{"formula": "Ge₂O₈SiSn", "sg": "Cmm2, no. 35", "case": "Sn_Ge⁰ (site 1 of 2), simulation box of 24 atoms", "xc": "DFT-PBE", "mean outward shift of the defect site's first shell of neighbours [Å]": 0.094, "largest shift of a host atom [Å]": 0.122}
{"formula": "CeO₆Th₂", "sg": "Immm, no. 71", "case": "Va_Th⁰, simulation box of 36 atoms", "xc": "DFT-PBEsol", "mean outward shift of the defect site's first shell of neighbours [Å]": 0.155, "largest shift of a host atom [Å]": 0.163}
{"formula": "BGaP₂", "sg": "R3m, no. 160", "case": "Va_Ga⁰, biaxial ε∥ = +1% in (0001) ({111} in cubic indices), 28 atoms/cell", "xc": "DFT-PBE", "mean outward shift of the defect site's first shell of neighbours [Å]": -0.287, "largest shift of a host atom [Å]": 0.402}
{"formula": "Hf₂O₈TiZr", "sg": "P-42m, no. 111", "case": "Va_Hf⁰, simulation box of 24 atoms", "xc": "DFT-PBEsol", "mean outward shift of the defect site's first shell of neighbours [Å]": 0.237, "largest shift of a host atom [Å]": 0.285}
{"formula": "L12 AuCu₃", "case": "Va_Au⁰, simulation box of 32 atoms", "xc": "DFT-r2SCAN", "mean outward shift of the defect site's first shell of neighbours [Å]": -0.076, "largest shift of a host atom [Å]": 0.076}
{"formula": "Ge₃Si₂Sn", "sg": "I-4m2, no. 119", "case": "Va_Ge⁰ (next to 4 Si), simulation box of 54 atoms", "xc": "DFT-PBEsol", "mean outward shift of the defect site's first shell of neighbours [Å]": -0.243, "largest shift of a host atom [Å]": 0.265}
{"formula": "AgIn₂Li₂", "sg": "R3m, no. 160", "case": "Li_In⁰ (next to 4 Ag, 3 In and 7 Li), simulation box of 35 atoms", "xc": "DFT-r2SCAN", "mean outward shift of the defect site's first shell of neighbours [Å]": -0.077, "largest shift of a host atom [Å]": 0.370}
{"formula": "AlGaIn₂O₆", "sg": "P-6m2, no. 187", "case": "Va_O⁰ (next to 3 Ga), simulation box of 30 atoms", "xc": "DFT-PBEsol", "mean outward shift of the defect site's first shell of neighbours [Å]": -0.102, "largest shift of a host atom [Å]": 0.103}